According to PBE+D3(BJ), Nb substituting for Ta in TaWSSe3 (space group P3m1) (1 in 4) has a substitution energy of -0.1 eV. According to DFT-LDA, Sb-site Ge (GeSb) in SrHfSb₂ (space group R3̄m) (substituted fraction x = 1/14) (remark: doubtful: it includes the strain energy of another functional's geometry) has a substitution energy of 0.6 eV. According to PET-OMat-S+D3(BJ) (machine-learned potential), Al-site Si (SiAl) (site 4 of 6) in Al₈As₇Bi (space group Pmm2) (substituted fraction x = 1/16) has a substitution energy of 1.5 eV. At the PBE+D3 level, Sb-site As (AsSb) (next to 2 Ga and 2 In) in In₂GaSb₃ (space group Cm) (substituted fraction x = 1/15) (remark: doubtful: it includes the strain energy of another functional's geometry) shows a substitution energy of -0.1 eV. At the GGA-PBEsol level, La-site Ti (TiLa) in La₂O₂Se (space group P3̄m1) (substituted fraction x = 1/12) shows a substitution energy of 3.4 eV. According to PET-OMAD-S (machine-learned potential), Ge-site Sb (SbGe) in GeSi₃ (space group Amm2) (+0.75% biaxial strain in the (112̄0) plane, 1/8 doping) has a substitution energy of 0.7 eV. At the RPBE level, Si substituting for P (site 2 of 4) in In3Ga2P4As (space group Cm) (1 in 12) (remark: doubtful: it includes the strain energy of another functional's geometry) shows a substitution energy of 1.4 eV. At the r²SCAN level, Sc-site Sn (SnSc) (12-fold site) in ScBAs₂ (space group Cm) (substituted fraction x = 1/9) (remark: doubtful: it includes the strain energy of another functional's geometry) shows a substitution energy of 3.1 eV. According to GGA-PBEsol, Sb-site Mg (MgSb) in a sheet of GeBiSbSe₄ (substituted fraction x = 1/4) has a substitution energy of -2.0 eV. According to DFT-LDA, Te-site Sb (SbTe) (site 1 of 5) in Mo₄S₃Te₅ (space group P3m1) (substituted fraction x = 1/15) (remark: doubtful: it includes the strain energy of another functional's geometry) has a substitution energy of 0.7 eV. At the DFT-LDA level, Ga-site Zn (ZnGa) in GaAl₃N₄ (space group P3m1) (substituted fraction x = 1/4) (remark: doubtful: it includes the strain energy of another functional's geometry) shows a substitution energy of 2.5 eV. At the r2SCAN+SOC level, Hf-site Ti (TiHf) (8-fold site) in Hf₅GaSn₃ (space group P6₃/mcm) (substituted fraction x = 1/20) (remark: doubtful: it includes the strain energy of another functional's geometry) shows a substitution energy of 0.0 eV. At the GGA-PBEsol level, P-site As (AsP) in Nb₂CP (space group P6₃/mmc) (substituted fraction x = 1/8) shows a substitution energy of 0.7 eV. According to SevenNet-0 (machine-learned potential), Cd substituting for Na in NaIO2F2 (space group Cmcm) (1 in 4) has a substitution energy of 1.5 eV. At the PET-MAD-S 1.6 (machine-learned potential) level, Cd-site Ag (AgCd) (next to 1 S and 3 Se) in Cd₂Zn₄S₅Se (space group P3m1) (substituted fraction x = 1/6) shows a substitution energy of 1.5 eV. According to GGA-PBE, As-site Ga (GaAs) (next to 3 Cr and 6 Ni) in CrNiAs (space group P6̄2m) (substituted fraction x = 1/9) has a substitution energy of 0.4 eV. At the RPBE level, Bi-site W (WBi) in K₂BiNbO₆ (space group Fm3̄m) (substituted fraction x = 1/4) (remark: doubtful: it includes the strain energy of another functional's geometry) shows a substitution energy of -8.4 eV. According to GGA-PBEsol, C-site B (BC) in Hf₂CN (space group R3̄m) (substituted fraction x = 1/7) has a substitution energy of 1.1 eV. According to r²SCAN, Al-site Cd (CdAl) (next to 2 As and 2 P) in Al₃PAs₂ (space group Imm2) (substituted fraction x = 1/15) has a substitution energy of 1.9 eV. At the PET-OMAD-S (machine-learned potential) level, Te-site Sb (SbTe) in Sn₃Se₂Te (space group P3̄m1) (substituted fraction x = 1/4) shows a substitution energy of 0.7 eV. According to PET-OMat-S (machine-learned potential), Bi substituting for Ge in beta-Ge3N4 (space group P63/m) (1 in 12) has a substitution energy of 4.4 eV. According to r2SCAN+SOC, Al-site Pd (PdAl) in B2 ScAl (substituted fraction x = 1/16) (remark: doubtful: it includes the strain energy of another functional's geometry) has a substitution energy of -0.7 eV. At the r²SCAN level, Ti-site vanadium (site 1 of 2) in HfTi₃O₈ (space group C222) (substituted fraction x = 1/9) (remark: doubtful: it includes the strain energy of another functional's geometry) shows a substitution energy of 2.5 eV. According to SCAN, Hf-site Mn (Mn_Hf) in cubic Laves phase HfV₂ (substituted fraction x = 1/8) (remark: doubtful: it includes the strain energy of another functional's geometry) has a substitution energy of 0.8 eV. According to PET-OMat-S (machine-learned potential), Na-site Ag (AgNa) in K₂NaAlF₆ (space group Fm3̄m) (substituted fraction x = 1/4) has a substitution energy of 4.1 eV. At the GGA-PBEsol level, Ge substituting for As in Ag3As (space group P63cm) (1 in 6) shows a substitution energy of -0.2 eV. At the DFT-LDA level, S-site P (PS) in wurtzite ZnS (substituted fraction x = 1/18) (remark: doubtful: it includes the strain energy of another functional's geometry) shows a substitution energy of 2.6 eV. At the r²SCAN level, C-site O (OC) (next to 6 Ta) in HfTaAlC (space group P3̄m1) (substituted fraction x = 1/8) (remark: doubtful) shows a substitution energy of -0.6 eV. At the MACE-MPA-0+D3(BJ) (machine-learned potential) level, O-site N (NO) (site 1 of 8) in Hf₂ZrTiO₈ (space group Pm) (substituted fraction x = 1/16) shows a substitution energy of 5.1 eV. According to r²SCAN, Ba-site K (KBa) in cubic BaF₂ (substituted fraction x = 1/8) has a substitution energy of 7.3 eV. At the r²SCAN level, Ti-site Pb (PbTi) in delta-TiH₂ (space group Fm3̄m) (substituted fraction x = 1/8) shows a substitution energy of 4.9 eV. According to GGA-PBEsol, Cu-site Pd (PdCu) in C15b Laves phase MgCu₄Sn (substituted fraction x = 1/16) has a substitution energy of -0.5 eV.